{"formula": "NbRuCu", "sg": "I4mm", "xc": "r²SCAN", "ΔHf [eV/atom]": -0.13}